perturbation theory (r2SCAN) predicts that HgTe6 [C2] has an ε_inf specified in the AMSET settings of 24.2.

perturbation theory (r2SCAN) gives Cu3PSe3S [Cm] an ε_inf specified in the AMSET settings of 12.6.